DFT results

[BEEF-vdW] Ba3ZrCr2O9 in P-3m1, neutral Cr vacancy, 30-atom cell, from the pure elements (remark: doubtful: it includes the strain energy of another functional's geometry): formation energy E_f = 6.6 eV
[optPBE-vdW] CoSi4 in P3_121, neutral silicon monovacancy (site 3 of 3), supercell of 30 atoms, under silicon-rich conditions: formation energy E_f = 1.3 eV
[r2SCAN meta-GGA] Ba2Pd6SiAs in R-3m, neutral Si-on-Pd antisite, 30-atom cell, from the pure elements: formation energy E_f = 1.0 eV
[MACE-MPA-0 (machine-learned potential)] ZrTi2SnS8 in P3m1, neutral tin on the sulfur site (site 1 of 8), supercell size: 36 atoms, reference: pure elements (remark: doubtful: it includes the strain energy of another functional's geometry): formation energy E_f = 1.0 eV
[BEEF-vdW] Ti5Pt4Pd in P4/mmm, neutral Pd-on-Pt antisite (site 1 of 2), 40-atom cell, from the pure elements (remark: doubtful: it includes the strain energy of another functional's geometry): formation energy E_f = 0.7 eV
[rSCAN] Mg3Al13 in Amm2, neutral aluminum monovacancy (site 7 of 7), supercell of 32 atoms, under magnesium-rich conditions (remark: doubtful: it includes the strain energy of another functional's geometry): formation energy E_f = 0.9 eV
[DFT-LDA] Ru2Cl5I in Amm2, neutral Cl vacancy (site 1 of 3), 32-atom cell, from the pure elements (remark: doubtful: it includes the strain energy of another functional's geometry): formation energy E_f = 3.3 eV
[r2SCAN+D3(BJ)-ATM] Y3Sn7 in Cmmm, neutral tin monovacancy (site 1 of 4), supercell of 30 atoms, under yttrium-rich conditions: formation energy E_f = -0.5 eV
[r2SCAN+D3(BJ)] Ti2PdCu2Zn2 in R-3m, neutral Zn-on-Pd antisite, 28-atom cell, from the pure elements (remark: doubtful: it includes the strain energy of another functional's geometry): formation energy E_f = 0.7 eV
[SevenNet-l3i5 (machine-learned potential)] Au6Cu in P4/mmm, neutral carbon at an interstitial site, supercell of 28 atoms, under copper-rich conditions: formation energy E_f = 3.4 eV
[GGA-PBEsol] ordered In0.25Ga0.5Al0.25Sb in P-4m2, neutral indium on the aluminum site, supercell size: 32 atoms, reference: pure elements: formation energy E_f = 0.1 eV
[PET-OMat-S (machine-learned potential)] In2Al5As5Sb2 in Cm, neutral antimony monovacancy (site 2 of 2), supercell size: 42 atoms, reference: pure elements: formation energy E_f = 2.6 eV
[r2SCAN meta-GGA] YInAl2N4 in I-4, neutral oxygen at an interstitial site, supercell size: 40 atoms, reference: pure elements: formation energy E_f = -0.3 eV
[GGA-PBEsol] ordered Ga0.625Al0.375As0.75Sb0.25 in Pm, neutral aluminum on the antimony site (next to 1 Al and 3 Ga), supercell size: 32 atoms, reference: pure elements (remark: doubtful): formation energy E_f = 1.7 eV
[SOGGA11] NbWRuCo5 in Pmm2, neutral cobalt monovacancy (site 2 of 5), supercell size: 32 atoms, reference: pure elements (remark: doubtful: it includes the strain energy of another functional's geometry): formation energy E_f = 1.6 eV
[BEEF-vdW] LaPdMnGe2 in I-4m2, neutral palladium on the lanthanum site, supercell size: 25 atoms, reference: pure elements (remark: doubtful: it includes the strain energy of another functional's geometry): formation energy E_f = 3.3 eV